We ran RPBE//rev-vdW-DF2 on the fragmentation of surface-bound Ni(CH3CH(CH2)NCHCHNCH(CH3)CH3) into adsorbed atomic nickel and adsorbed CH3CH(CH2)NCHCHNCH(CH3)CH3 on the aluminum-terminated NiAl(100) facet (remark: this method puts whole depositions too far uphill) and found that its reaction energy relative to isolated adsorbed species, without coadsorbate interactions is -0.42 eV.